Calculated properties

a-InGaZnO4 model prepared by cooling at 3 K/ps, In atom (bonded to 6 O; 2.44 Å from the defect) at an O vacancy holding two H (charge +2; as one H on metal and a hydroxyl; the missing O was bonded to 2 In and 1 Zn; nearest metals In at 2.1 Å, Zn at 2.1 Å, In at 2.2 Å, Ga at 2.9 Å and Zn at 3.4 Å)
functional: LAK on r²SCAN geometries
remark: such values missed their lab check, which had only other elements; a learned potential made the glass
quadrupole coupling C_Q of ¹¹⁵In: 182 MHz